Crystal; Space group; Method; Lowest zone-centre optic mode frequency (negative when imaginary) [cm^-1]
ordered Mg0.5Cd0.25Zn0.25S; R3m; hybrid DFT (HSE06); 40.87